DFT results

[r2SCAN+rVV10] Ba3Mn2As2Te2 in I4/mmm: cell volume per atom = 29.3 A^3/atom
[r2SCAN+U] CoFe₁₀Mg₄O₂₀ in C2/c, monoclinic: cell volume per atom = 10.6 A^3/atom
[r2SCAN] CoSi₂Y₄ in P3̄, trigonal: density = 4.80 g/cm3, energy relative to competing phases = 32 meV/atom, cohesive energy Ec = 4.96 eV/atom, D(EF) = 0.64 per eV per atom
[r2SCAN] Ge₂W in I4/mmm, tetragonal: B0 = 191 GPa
[r2SCAN+rVV10] HfNiSe₄ in P2/m, monoclinic: cell volume per atom = 21.8 A^3/atom
[r2SCAN] BiO₅Sr₃ in P1, triclinic: density = 5.93 g/cm3, energy relative to competing phases = 22 meV/atom, cohesive energy Ec = 4.86 eV/atom
[r2SCAN] CrS in C2/c, monoclinic: E_f = -0.88 eV/atom; vs experiment: formation enthalpy = -155.6 kJ/mol (monoclinic, 298 K)
[r2SCAN] YHfGe2N5 in P-42m: magnetization M = 0.00 μB/atom
[r2SCAN] FeGa₃N₄ in P3m1, trigonal: modulus of rigidity (G) = 97 GPa, E = 249 GPa
[r2SCAN] L21 AlFe₂Ta: magnetization M = 0.00 μB/atom
[r2SCAN] AlCrN₄Zn₃ in R3m, rhombohedral (remark: the magnetic order is undecided): site magnetic moment (max.) = 1.89 μ_B, volume magnetization μ0M = 0.32 T, absolute value of the spin polarization at EF = 33 %, magnetic energy difference ΔE = E_other − EFM (lowest-energy other order) = 0.0 meV per magnetic atom
[r2SCAN] Nb₂O₇Sm₂ in Fd3̄m, cubic: E_f = -3.27 eV/atom
[r2SCAN+U] AlCu₂FeO₄ in P3̄m1, trigonal: spin-spiral stabilization energy relative to the most stable collinear configuration = 0.4 meV per magnetic atom
[r2SCAN] Hg₂NbV₅ in P4̄m2, tetragonal (remark: the magnetic order is undecided): site magnetic moment (max.) = 1.69 μ_B, volume magnetization μ0M = 0.12 T, absolute value of the spin polarization at EF = 6 %, magnetic energy difference ΔE = E_other − EFM (lowest-energy other order) = -85 meV per magnetic atom
[r2SCAN] AlFeLiTe₄ in Pc, monoclinic: magnetization M = 0.00 μB/atom
[the RPA on formation and cohesion (on r2SCAN's orbitals)] B₃C₃LiN₂ in Pnma, orthorhombic: RPA formation energy = -0.66 eV/atom, cohesive energy E_coh from ACFDT-RPA = 6.11 eV/atom
[r2SCAN+rVV10] BiGa₃O₆ in Cmc2₁, orthorhombic: E_f = -1.94 eV/atom
[r2SCAN] Y3ThFe6Rh2Ge8 in Cm: E_f = -0.54 eV/atom
[r2SCAN] HfMnSn₂ in P2₁, monoclinic: cell volume per atom = 21.1 A^3/atom
[r2SCAN] EuTa2S6 in P-31m: density = 5.40 g/cm3, energy relative to competing phases = 34 meV/atom, cohesive energy Ec = 5.35 eV/atom
[r2SCAN] Cs₈Se₃Te in Pm, monoclinic: B0 = 12 GPa
[r2SCAN] CuZr2O5 in C2: computed band-gap energy = 0.70 eV
[HSE06] B₂O₂S in R32, rhombohedral: computed minimum direct band gap = 5.22 eV
[the RPA on formation and cohesion (on r2SCAN's orbitals)] Al₄CuRh₃ in P4/mmm, tetragonal: RPA formation energy = -0.88 eV/atom, cohesive energy E_coh from ACFDT-RPA = 5.01 eV/atom
[r2SCAN] CuGaMn₂ in I4/mmm, tetragonal: B0 = 102 GPa
[r2SCAN] GdO₆Sc₃ in P2₁2₁2₁, orthorhombic: E_f = -3.80 eV/atom
[PBEsol+DMFT at 600 K with a fixed double counting] Hf2Mn3Co in P63/mmc, double counting: fixed, bands: pbesol, kelvin: 600: relative DMFT spectral weight of the magnetic ions at the poorer gap edge (taken as 0 for no gap or a gap set by a wide band) = 0.00 %
[r2SCAN+rVV10] Co2NbTe6 in C2/m: E_f = -0.26 eV/atom
[r2SCAN+rVV10] Cd₃Fe₂Li₅Mn₂Rb₇Se₁₄ in C2, monoclinic: modulus of rigidity (G) = 15 GPa, E = 38 GPa
[r2SCAN+rVV10] B₄MgO₇ in Pmn2₁, orthorhombic: cell volume per atom = 8.1 A^3/atom
[HSE06] beta-Al₂O₅Ti in Cmcm, orthorhombic: magnetization M = 0.00 μB/atom
[r2SCAN+U] AlCu₃O₁₂Tc₃Y in R3̄, rhombohedral: density = 6.41 g/cm3, energy relative to competing phases = 33 meV/atom